HSE06+D3 run on C₇BrF₄N [Pna2₁, #33] (remark: doubtful) finished: reciprocal of the direction-averaged inverse hole effective mass = 3.405 m0
BEEF-vdW run on Ni₄Te₃SO₄ [I4mm, #107], spins alternating (110) planes finished: magnetic moment = 0.02 μB/atom